infinite-layer CuCaO2 by r2SCAN => mass density 4.84 g/cc, signed distance to the hull of all other phases (positive above) 8 meV/atom, E_coh per atom 4.92 eV per atom
AlAgGeSe4 in I-4 by r2SCAN => average volume per atom 25.4 A^3/atom